Calculated properties

RPBE on r2SCAN+rVV10 geometries run on lone zirconium atom on a free-standing one-layer 1T-ZrS₂ membrane with one missing S atom in the top face (remark: not checked against measurements) finished: trans-sheet penetration energy barrier measured from the deepest adsorption or binding site = 2.05 eV